HSE06 hybrid DFT run on PbMg2Se2Te [Immm] finished: calculated E_gap = 1.1 eV
DFT (PBEsol) run on CaPt2ZnGe [P4/nmm] finished: electronic density of states near the Fermi level (within about 0.2 eV) = 0.492 states/eV per atom
DFT (PBEsol) run on rhombohedral cadmium hafnate [R-3, No. 148], on the lattice of CaHfO3 finished: Voigt–Reuss–Hill shear modulus = 43.56 GPa, Hill Young's modulus E_H = 118.5 GPa, C11 = 260.3 GPa, C12 = 141.5 GPa, C13 = 84.96 GPa
PET-OMAD-S (machine-learned potential) run on tetragonal zinc silver bismuth antimonide (Zn₄Ag₄Bi₃Sb) [I4mm, No. 107] finished: Voigt–Reuss–Hill shear modulus = 14.31 GPa, Hill Young's modulus E_H = 40.09 GPa, C11 = 84.73 GPa, C12 = 44.91 GPa, C13 = 67.23 GPa, C33 = 105.0 GPa